crystal & space group & case & functional & mean atomic volume [Å³ per atom] \\
\hline
tetragonal Ga3P2As & #119 & ε_biax = -2% in the (001) plane & PET-OMat-S (machine-learned potential) & 21 \\